formula  space group  case  theory  remark  result
AlNbO4  P2/c  at 300 K  DFT-r2SCAN  -  cubic-to-harmonic force ratio in percent at classical thermal displacements 12; percent 4-phonon contribution to τ⁻¹ of heat-carrying phonons 3; percentage contribution of tunneling to thermal conductivity 5
BaCa2MgSi2O8  P-3, no. 147  -  DFT-r2SCAN  -  r.m.s. amplitude of thermal vibration of Si along the c-axis at T = 298 K 0.058 Å; rms displacement of Si perpendicular to c at 298 K 0.066 Å; r.m.s. amplitude of thermal vibration of O along the c-axis at T = 298 K 0.084 Å; rms displacement of O perpendicular to c at 298 K 0.095 Å
ScPSe4  P-1, no. 2  -  r2SCAN + SOC  The undoped crystal's own electrons and holes change the coefficient by 10 μV/K or more up to 10¹⁸ per cm³ at 900 K, and the second set's often at heavier doping and lower temperature too. Those values hang on the gap, and on giving electrons and holes the same relaxation time. r2SCAN usually makes a gap too narrow. HSE06 gives these bands a gap of 1.72 eV  relaxation-time-normalized electrical conductivity of the undoped crystal at 600 K 9.4e-05 ×10¹⁸ per Ω m s; relaxation-time-normalized electrical conductivity of the undoped crystal at 900 K 0.0071 ×10¹⁸ per Ω m s
Sr2P2S6  P21/c, no. 14  -  DFT-r2SCAN  -  low-frequency dielectric constant 8.4
enargite-type Cu3PSe4  -  -  r2SCAN + SOC  The undoped crystal's own electrons and holes change the coefficient by 10 μV/K or more up to 10¹⁹ per cm³ at 600 K and up to 10²⁰ at 900 K, and the second set's often at heavier doping and lower temperature too. Those values, of which some even have their sign reversed, hang on the gap, and on giving electrons and holes the same relaxation time. r2SCAN usually makes a gap too narrow. HSE06 gives these bands a gap of 1.02 eV  S (undoped, τ ∝ 1/DOS, 300 K) -519 uV/K; S (undoped, τ ∝ 1/DOS, 600 K) -262 uV/K; S (undoped, τ ∝ 1/DOS, 900 K) -174 uV/K
Nd3NiGaS7  P63, no. 173  -  DFT-r2SCAN  -  per-axis rms displacement of Nd atoms from equilibrium at 0 K 0.037 Å; per-axis rms displacement of Ni atoms from equilibrium at 0 K 0.047 Å; per-axis rms displacement of Ga atoms from equilibrium at 0 K 0.043 Å; per-axis rms displacement of S atoms from equilibrium at 0 K 0.051 Å
hexagonal Eu(OH)3  -  -  DFT-r2SCAN  Force constants that were fitted to randomly displaced supercells do give a clearly imaginary mode, which these waves may have missed  average vibrational frequency of the europium atoms 129 1/cm; average vibrational frequency of the oxygen atoms 370 1/cm; average vibrational frequency of the hydrogen atoms 1585 1/cm
Bi2NbO5F  Pca21  -  DFT-r2SCAN  signs depend on the cell's orientation  piezoelectric polarisation per unit strain, e15 -6.48 C/m²; piezoelectric polarisation per unit strain, e24 0.49 C/m²; piezoelectric polarisation per unit strain, e31 -5.21 C/m²; piezoelectric polarisation per unit strain, e32 -2.60 C/m²; piezoelectric polarisation per unit strain, e33 -5.79 C/m²